amorphous Al2O3 on β-Ga2O3(-201), O vacancy (charge +2; 2.6 Å into the amorphous Al2O3 from the interface; nearest its centre are Al at 1.7 Å, O at 1.8 Å and O at 2.0 Å) in a stack by PBEsol on HSE06 geometries (remark: atoms' shifts narrowly missed their lab check; one small model of the interface; the glass has partly ordered; includes a wider rearrangement of the stack) -> defect-induced O 1s core-level binding energy shift (initial-state approximation, single atom at 2.7 Å from the defect centre, lower-valued of 2 groups there) 0.73 eV, defect-induced O 1s BE shift without final-state effects (one atom 2.7 Å from the defect center, higher signed value of the 2 site types there) 0.96 eV, defect-induced initial-state O 1s core-level shift for one atom 2.9 Å from the defect center 0.64 eV, defect-induced initial-state O 1s core-level shift for one atom 3.1 Å from the defect center 0.60 eV, defect-induced initial-state O 1s core-level shift for one atom 3.2 Å from the defect center 0.45 eV, defect-induced initial-state Al 2p core-level shift for one atom 3.2 Å from the defect center 0.52 eV